single-layer MoS2–amorphous AlN interface; DFT-r2SCAN (remark: a learned potential made the glass; this method failed its lab check); insulator density: 2.978 g/cm³; insulator's optical permittivity: 4.407
SiGe3–amorphous Sc0.7Al0.3O1.5 interface; DFT-r2SCAN (remark: a learned potential made the glass; this method failed its lab check); insulator density: 3.483 g/cm³; insulator's optical permittivity: 3.746
amorphous Al1O0.33N0.78 on GaN; DFT-r2SCAN (remark: a learned potential made the glass); insulator density: 3.034 g/cm³; insulator's optical permittivity: 3.930
4H-SiC–amorphous Al0.8Nd0.2O1.5 interface; DFT-r2SCAN (remark: a learned potential made the glass); insulator density: 3.902 g/cm³; insulator's optical permittivity: 2.962
4H-SiC–amorphous Al0.7Ga0.3O1.5 interface; DFT-r2SCAN (remark: a learned potential made the glass); insulator density: 3.604 g/cm³; insulator's optical permittivity: 2.867
4H-SiC–amorphous Al0.9Zn0.1O1.45 interface; DFT-r2SCAN (remark: a learned potential made the glass); insulator density: 3.270 g/cm³; insulator's optical permittivity: 2.810
Si–amorphous Sc2O3 interface; DFT-r2SCAN (remark: a learned potential made the glass; this method failed its lab check); insulator density: 3.718 g/cm³; insulator's optical permittivity: 4.258
4H-SiC–amorphous Al0.8Zn0.2O1.4 interface; DFT-r2SCAN (remark: a learned potential made the glass); insulator density: 3.286 g/cm³; insulator's optical permittivity: 2.785
Si3Ge–amorphous Hf2Nb2O9 interface; DFT-r2SCAN (remark: a learned potential made the glass; this method failed its lab check); insulator density: 6.002 g/cm³; insulator's optical permittivity: 4.048
SiGe3–amorphous TiO1.71N0.19 interface; DFT-r2SCAN (remark: a learned potential made the glass; this method failed its lab check); insulator density: 3.338 g/cm³; insulator's optical permittivity: 4.990
4H-SiC–amorphous Sr0.9Si0.1O1.1 interface; DFT-r2SCAN (remark: a learned potential made the glass); insulator density: 4.240 g/cm³; insulator's optical permittivity: 3.188
3C-SiC–amorphous Al0.8Zr0.2O1.6 interface; DFT-r2SCAN (remark: a learned potential made the glass; this method failed its lab check); insulator density: 3.479 g/cm³; insulator's optical permittivity: 3.009
GaP–amorphous Sr0.9Nb0.1O1.15 interface; DFT-r2SCAN (remark: a learned potential made the glass; this method failed its lab check); insulator density: 4.335 g/cm³; insulator's optical permittivity: 3.339
3C-SiC–amorphous AlO0.33N0.78 interface; DFT-r2SCAN (remark: a learned potential made the glass; this method failed its lab check); insulator density: 3.034 g/cm³; insulator's optical permittivity: 3.930
Ge7Sn–amorphous Al0.8Zr0.2O1.6 interface; DFT-r2SCAN (remark: a learned potential made the glass; this method failed its lab check); insulator density: 3.479 g/cm³; insulator's optical permittivity: 3.009
single-layer WSe2–amorphous Sc0.9Ta0.1O1.37N0.15 interface; DFT-r2SCAN (remark: a learned potential made the glass; this method failed its lab check); insulator density: 4.243 g/cm³; insulator's optical permittivity: 4.448
amorphous Al0.7Si0.3O1.65 on monolayer WS2; DFT-r2SCAN (remark: a learned potential made the glass; this method failed its lab check); insulator density: 2.523 g/cm³; insulator's optical permittivity: 2.377
GaN–amorphous Ba0.9Mg0.1O interface; DFT-r2SCAN (remark: a learned potential made the glass); insulator density: 5.162 g/cm³; insulator's optical permittivity: 3.687